DFT results

transition-state theory on rev-vdW-DF2//r2SCAN+rVV10 run on a-SiO₂ (4.1 OH/nm²), bis(ethylcyclopentadienyl)ruthenium adsorbed on a full inhibitor layer of phenylphosphonic acid (bound by PhPO3H2 + OH* → PC6H6O3* + H2O; 3.4 per nm²), 1.45 nm² cell, gas at 10 Pa (remark: not checked against measurements; one patch of a glass that a learned potential made; the slab has a lower form; with estimated vibrations) finished: log10 of the equilibrium fractional coverage by the intact molecule, ignoring reactions (250 °C) = -9.3